DFT results

We ran PBEsol on orthorhombic GaSc3O (Cmcm) and found that its near-Fermi-level density of states (DOS, window half-width ≈ 0.2 eV) is 0.728 states/eV per atom, its G_Hill is 74.63 GPa, its Hill-averaged Young's modulus is 181.9 GPa, its VRH Poisson's ratio is 0.219, its longitudinal sound speed in the polycrystalline material is 6.771 km s⁻¹ and its polycrystalline shear wave velocity is 4.062 km s⁻¹.

We ran r2SCAN on a (101) slab of tetragonal AlZnY4 (P4/mmm) (10.1-Å-thick slab) and found that its near-Fermi-level density of states (DOS, window half-width ≈ 0.2 eV) is 1.217 states/eV per atom.